Computed values

Crystal	Symmetry	Case	Theory	Result
WMoS3Se	Pm	2D sheet, 2-layer stack	PBE+D3(BJ)	average nearest-neighbour interatomic distance 2.423 Å; thickness excluding van der Waals radii 9.480 Å; mean interlayer d-spacing 6.180 Å
Al4GeO8	C2/m	(001) surface, 7.6 Å film	GGA-PBEsol	average nearest-neighbour interatomic distance 1.786 Å; geometric slab thickness excluding atomic radii 6.753 Å; shortest nearest-neighbor distance 1.722 Å
La2CdSi	Amm2	(010) facet, 6.8 Å thick film	GGA-PBE	average nearest-neighbour interatomic distance 2.914 Å; geometric slab thickness excluding atomic radii 4.823 Å; shortest nearest-neighbor distance 2.737 Å
Cs2O	R-3m	(11-20) surface, 4.3 Å film	GGA-PBE	average nearest-neighbour interatomic distance 2.655 Å; geometric slab thickness excluding atomic radii 2.707 Å; shortest nearest-neighbor distance 2.655 Å